First-principles data

| Crystal | Case | Functional | Remark | Mean initial-state O 1s binding-energy shift (relative to the same atoms without the defect) [eV] |
|---|---|---|---|---|
| reduced-density amorphous InGaZnO₄ (ρ = 5.53 g cm⁻³) | 12 O atoms (those within 4 Å of the defect) at an O vacancy (charge 0; the missing O was bonded to 1 In, 2 Ga and 1 Zn; nearest metals Zn at 1.5 Å, Ga at 1.7 Å, Ga at 2.3 Å, In at 2.4 Å and Ga at 3.7 Å) | r2SCAN | not checked against measurements; a learned potential made the glass | -0.01 |